## cubic Si(111)/rhombohedral YOF(0001)
r2SCAN+rVV10 results
shortest distance across the interface: 3.33 Å

## tetragonal CoSn2(101)/hexagonal Ru(10-11), lattice match 4
r2SCAN+rVV10 results
separation work: 3.53 J m⁻²
shortest distance across the interface: 2.55 Å
ΔΦ (CoSn2 relative to Ru): -0.648 eV

## SiGe(110) covered by Tl
r2SCAN with HSE06 band edges results
n-type barrier height: 0.797 eV
p-type barrier height: 0.237 eV

## P-3m1 Sb2Te(0001) on P-1 HfZrO4(001) [baddeleyite (001)]
r2SCAN+rVV10 results
shortest distance across the interface: 2.84 Å
dipole potential step across the interface: -0.380 eV

## Hg0.6875Cd0.0625Mg0.25S0.6875Te0.3125/Zn0.375Cd0.0625Mg0.5625Se0.8125Te0.1875 heterojunction, coherently strained to (110)-oriented ZnTe
HSE06 with spin–orbit coupling results
ΔE_c (Zn0.375Cd0.0625Mg0.5625Se0.8125Te0.1875 relative to Hg0.6875Cd0.0625Mg0.25S0.6875Te0.3125): 1.12 eV
ΔE_v (Hg0.6875Cd0.0625Mg0.25S0.6875Te0.3125 relative to Zn0.375Cd0.0625Mg0.5625Se0.8125Te0.1875): 0.384 eV
calculated energy gap of Hg0.6875Cd0.0625Mg0.25S0.6875Te0.3125: 0.714 eV
calculated energy gap of Zn0.375Cd0.0625Mg0.5625Se0.8125Te0.1875: 2.22 eV

## (1 0 2)-oriented bismuth copper oxytelluride surface (P4/nmm)
r2SCAN meta-GGA results
work function φ: 4.02 eV

## ZnTe(001) covered by Hf
r2SCAN meta-GGA results
energy per unit interface area: 0.162 J m⁻²

## fcc Th(111)/rhombohedral RbPrSe2(10-14)
r2SCAN+rVV10 results
shortest distance across the interface: 3.04 Å
dipole potential step across the interface: 0.851 eV

## monoclinic MoO2(10-1)/rhombohedral Bi2Te2Se(0001)
r2SCAN+rVV10 results
remark: this method failed a lab check: work of separation
separation work: 0.232 J m⁻²

## Fm-3m Au(111) on I4/mmm SrO2(001)
r2SCAN+rVV10 results
shortest distance across the interface: 2.86 Å
dipole potential step across the interface: 0.932 eV

## hexagonal BaAg5(0001) contact on α-AlAsO4(0001)
r2SCAN+rVV10 with HSE06 band edges results
remark: this method failed a lab check: a barrier's change between two metals on one substrate
n-type barrier height: 0.462 eV
p-type barrier height: 5.77 eV

## tetragonal InGaP2(112) [zincblende (110)]/hexagonal WSe2(0001)
r2SCAN+rVV10 results
separation work: 0.268 J m⁻²
shortest distance across the interface: 3.42 Å
dipole potential step across the interface: 0.116 eV